DFT results

[PET-OMat-S (machine-learned potential)] AgAuNi₂Sn₄ in C2/m: lowest optical phonon at the zone centre (negative if imaginary) = 50.98 cm⁻¹
[MACE-MPA-0 (machine-learned potential)] Ag5Cu4 in I4/mmm: lowest optical phonon at the zone centre (negative if imaginary) = 44.69 cm⁻¹
[GGA-PBEsol] MoN₂Zr in Pnma: lowest optical phonon at the zone centre (negative if imaginary) = 114.0 cm⁻¹
[GGA-PBEsol] IrNaS₂ in P-3m1: lowest optical phonon at the zone centre (negative if imaginary) = 116.7 cm⁻¹